| Crystal | Space group | System | measured | Functional | Remark | Result |
|---|---|---|---|---|---|---|
| Ag2P2O7 | C2/m | (11-1) surface, ending in O over O | - | r²SCAN | - | offset of the empty surface band minimum below the bulk CBM 0.19 eV; direction-averaged surface stress (tensile positive) 1.9 N/m |
| monoclinic C₁₆H₈F₄N₂S₂ | #14 | point defect V_N, μ_i fixed by the host's decomposition phases | - | r²SCAN+rVV10 with HSE06 band edges | - | formation energy with the Fermi level at midgap 1.67 eV |
| orthorhombic VInO₄ | - | point defect Vac_In, in the growth regime where the defect forms most readily | - | r²SCAN with HSE06 band edges | - | formation energy at the VBM for charge state +3 4.83 eV; formation energy at the VBM for charge state +2 4.12 eV; formation energy at the VBM for charge state 0 6.58 eV; formation energy at the VBM for charge state -1 7.95 eV; formation energy at the VBM for charge state -2 9.63 eV; formation energy at the VBM for charge state -3 11.63 eV |
| rhombohedral GaSc₃O₆ | #148 | point defect V_Sc | - | r²SCAN with HSE06 band edges | - | free-to-bound emission linewidth at 300 K (electron capture in charge state -2) 0.68 eV |
| triclinic Na₃ThP₃O₁₁ | #2 | (010) surface plane, O-terminated, with half a plane of Na and O beneath, from the bulk band edges | - | HSE | - | electron affinity (EA) 0.85 eV |
| monoclinic ZnGaInO₄ | #10 | (V_Zn + N_O) complex, chemically ordered alloy | - | HSE | N_O–v_Zn can rearrange into a lower defect | pair binding energy for N_O⁰ + V_Zn²⁻ ⇌ (N_O–V_Zn)²⁻ (energy released on pairing) 0.14 eV |
| orthorhombic GeS2 | Fdd2 | (111) surface, ending in S over S and 2 S, from the bulk band edges | - | HSE | - | electron affinity (EA) 3.44 eV |
| orthorhombic Cd₃HgSe₄ | #31 | point defect V_Cd, Wyckoff position 4b at (0.25, 0.67, 0.0), most favourable chemical potential limit for the defect | - | r²SCAN+rVV10 with HSE06 band edges | - | formation energy at the VBM for charge state +4 1.84 eV; formation energy at the VBM for charge state +3 1.47 eV; formation energy at the VBM for charge state +2 1.31 eV; formation energy at the VBM for charge state +1 2.30 eV; formation energy at the VBM for charge state 0 1.80 eV; formation energy at the VBM for charge state -1 2.22 eV |
| orthorhombic Mo₃Sc₂O₁₂ | #60 | (010) surface plane, terminated by 4 O, with Mo and 2 Mo beneath, from the bulk band edges | - | HSE | - | electron affinity (EA) 5.50 eV |
| orthorhombic RhLi₃H₆ | #62 | (101) surface plane, terminated by H (out of LiH), with Li, Li (out of LiH) and 2 H beneath, from the bulk band edges | - | HSE | - | E_vac − E_VBM 5.92 eV |
| monoclinic Tl₂Rb₃I₅ | #12 | point defect Rbᵢ | - | r²SCAN+rVV10 with HSE06 band edges | further charges may be stable | unpaired-electron count n_unp at a net charge of +1 0.00; unpaired-electron count n_unp at a net charge of 0 1 |
| tetragonal GaCuSr₂O₃S | #129 | point defect Li_Sr, 2c position, (x, y, z) = (0.25, 0.25, 0.18), growth chemical potentials minimizing the defect's E_form | - | r²SCAN with HSE06 band edges | - | formation energy with the Fermi level at midgap 0.74 eV |
| tetragonal In₂S₃ | - | point defect F_S, site multiplicity 16, Wyckoff letter h, frac. coords 0 0.01 0.08 | - | r²SCAN with HSE06 band edges | further charges may be stable | (+/0) thermodynamic transition level above the valence band edge 1.85 eV; (+/0) thermodynamic transition level below the conduction band edge 0.02 eV |
| ZnO | - | interstitial hydrogen diffusion, wurtzite, singly positive | - | HSE | this method missed its lab check | barrier to long-range migration in 3D 0.75 eV |
| gamma-MoBi₂O₆ | - | (100) surface plane, O-terminated, with half a plane of O, Mo, 2 Bi, half a plane of O and 3 O beneath | - | r²SCAN | - | Δz of surface O (positive away from the slab center) -0.30 Å |
| HfSnO4 | Cmmm | Nb on Hf's site | - | HSE | further charges may be stable | (+/0) thermodynamic transition level above the valence band edge 3.25 eV; (+/0) thermodynamic transition level below the conduction band edge 0.86 eV |
| WZ GaAs | - | (10-10) surface plane, GaAs-terminated, with GaAs beneath, from the bulk band edges | GaAs (F-43m): electron affinity 4.05 eV | r²SCAN | - | electron affinity (EA) 4.07 eV |
| CsMgCl3·6H2O | C2/c | (001) surface, ending in half a plane of CsCl2 over H, from the bulk band edges | - | HSE | - | electron affinity (EA) 1.13 eV |
| fluorite-type Sn₂Pt | - | (110) surface plane, terminated by half a plane of Sn2Pt, with Sn2Pt beneath | - | r²SCAN | - | Δz of surface Pt (positive away from the slab center) -0.37 Å; Δz of surface Sn (positive away from the slab center) -0.12 Å |
| monoclinic PtMgLa₂O₆ | #14 | (010) surface plane, terminated by 2 O, with La beneath, from the bulk band edges | - | HSE | - | E_vac − E_VBM 6.21 eV |
| LaSc₀.₆₂₅V₀.₃₇₅O₃ | #62 | random alloy | - | r²SCAN+U | - | mixing energy 6.6 meV atom⁻¹; regular-solution coefficient of the mixing energy 0.141 eV per shared site; mass per unit volume 6.03 g/cc; departure of the cell volume from Vegard's law (positive if larger) 0.2 % |
| tetragonal Pd₅MgAs | #123 | (112) surface plane, terminated by 2 Pd, with MgPdAs beneath | - | r²SCAN | - | electron work function 4.74 eV |
| Ba2CaO2F2 | I4/mmm | (103) surface, ending in half a plane of O over F, from the bulk band edges | - | r²SCAN | - | electron affinity (EA) 0.58 eV |
| β-InSe | #194 | point defect N_Se | - | HSE | - | (0/−) thermodynamic transition level above the valence band edge 0.49 eV; (0/−) thermodynamic transition level below the conduction band edge 0.71 eV |